Simulation summary

A (110) slab of Ti2GaGe3 in Amm2 (7.7 Å thick film) was studied in DFT-r2SCAN, where its work function equals 4.34 eV. A (110) slab of HfRuFeGa in F-43m (4.3 Å thick film) was studied in DFT-HSE06, where its work function equals 3.76 eV. The (100) surface of GeSiC in I-4m2 (5.0 Å film) was studied in DFT-r2SCAN, where its work function equals 5.11 eV. Within MVS, the (010) surface of AgAuS2 in C2/m (5.4 Å film) is found to have a work function of 5.41 eV. Within DFT-HSE06, a (10-10) slab of CoMoP2 in P63/mmc (14.2 Å thick film) is found to have a work function of 5.09 eV. Within DFT-HSE06, a (11-20) slab of Ba2MgSn6 in P-3m1 (13.9 Å thick film) is found to have a work function of 3.87 eV. Within DFT-r2SCAN, a (010)-oriented film of SrCaGa2 (film thickness ~8 Å, plane indexed on the ordered lattice, Cd replacing the outermost Ca atoms) is found to have a work function of 3.38 eV. The (100) surface of ZrWGe in Pnma (14.0 Å film) was studied in vdW-DF3-opt1, where its work function equals 3.46 eV. The (100) surface of Zr3NbBi in C2/m (10.9 Å film) was studied in DFT-r2SCAN, where its work function equals 3.55 eV. A (001)-oriented film of Ir2Ni (t_film ≈ 12 Å, surface ∥ parent {110}_cubic, outermost Ir → Cu) was studied in DFT-HSE06, where its work function equals 4.23 eV. A (110) slab of HfPd2Au in P4/mmm (9.7 Å thick film) was studied in r2SCAN+SOC, where its work function equals 4.58 eV. Within DFT-HSE06, a (10-10) slab of La6InSn2 in P-62m (7.5 Å thick film) is found to have a work function of 2.64 eV. The (110) surface of SmTl in Pm-3m (5.5 Å film) was studied in DFT-PBEsol, where its work function equals 3.04 eV. Within DFT-PBEsol, a (100) slab of Sc4AsS3 in I4/mmm (13.1 Å thick film) is found to have a work function of 3.18 eV. The (001) surface of ZrTiAg in P4/nmm (9.3 Å film) was studied in DFT-HSE06, where its work function equals 4.14 eV. A (100) slab of Ge2Te2S in Cmc21 (7.7 Å thick film) was studied in DFT-PBEsol, where its work function equals 5.07 eV. Within DFT (LDA), a (11-20) slab of NiAg2Al5 in R3m (5.7 Å thick film) (remark: doubtful: the cells may differ in a second way, such as a distortion that only some of them made, so their differences needn't come from the stated change) is found to have a work function of 4.32 eV. A (100) slab of Pd2Au3Sn2 in C2/m (13.8 Å thick film) was studied in vdW-DF3-opt2, where its work function equals 4.73 eV. Within DFT-HSE06, the (110) surface of Zr3Se in I-4 (7.8 Å film) is found to have a work function of 3.19 eV. A (110) slab of Sc2PdAg in P4/mmm (7.0 Å thick film) was studied in DFT (LDA), where its work function equals 3.71 eV. Within TM, a (100) slab of Ni2ZrGe2 in P4/nmm (3.8 Å thick film) is found to have a work function of 4.50 eV. Within DFT-PBEsol, a (10-10) slab of Zr6GeBi2 in P-62m (13.2 Å thick film) is found to have a work function of 3.80 eV. A (110) slab of Rh4NiIn5 in P4/mmm (6.6 Å thick film) was studied in DFT-r2SCAN, where its work function equals 4.55 eV. A (101) film of Sr3Co2O4Cl2 (about 8 Å thick, with Ni for the outermost Co) was studied in DFT-PBEsol, where its work function equals 4.27 eV.